Computed values

[PET-OMat-S (machine-learned potential)] EuIrSn2 (Cmcm), (001) face, 7.5 Å film: surface energy = 0.9 J/m2